Calculated properties

1. Ti-substituted Pca2₁ Hf0.5Zr0.5O2, 3.12% of cation sites, stress-free, one quasi-random Zr16Hf15TiO64 cell, single domain, axis 1 the long one and 3 along the polarization as counted from fluorite: LDA (remark: not checked against measurements) elastic stiffness coefficient c11 (Voigt notation) 408 GPa, elastic stiffness coefficient c22 (Voigt notation) 403 GPa, elastic stiffness coefficient c33 (Voigt notation) 385 GPa, elastic stiffness coefficient c23 (Voigt notation) 135 GPa, elastic stiffness coefficient c13 (Voigt notation) 127 GPa, elastic stiffness coefficient c12 (Voigt notation) 165 GPa
2. intermediate of the gas-phase reaction Hf(CH3O)(MeCp)2(CH3) + Si(NH2)4 → Hf(MeCp)2(CH3)(NH2) + Si(NH2)3(OCH3), singlet, with both the old and the new bonds; second reactant: a molecular model of an amino group; surface modeled: silicon nitride: r2SCAN-D4//ωB97X-D3(BJ) (remark: not checked against measurements) enthalpy change from the free reactants at 298 K -4.0 kJ mol⁻¹